Within rev-vdW-DF2, YSc2N [R-3m] is found to have a V/N of 19.3 Å³/atom.